First-principles data

According to r²SCAN, orthorhombic Mo2C has an elongation ratio of the Wulff shape of 1.04, an ECS flatness of 1.045, a surface area fraction of the dominant form on the equilibrium crystal shape of 33 %, an average surface energy of the equilibrium crystal shape of 2.82 J/m2, a 5 nm particle formation energy of 0.143 eV/atom and a Wulff shape sphericity Ψ of 0.95.

At the r²SCAN level, a dilute F dopant in Ti5Al2C3 [R-3m] shows a heat of solution of fluorine on the carbon sublattice of -3.80 eV, a ΔH_sol(F on C site) at saturation of 1.10 eV and a change in supercell volume on replacing one carbon atom with fluorine of -0.6 Å^3.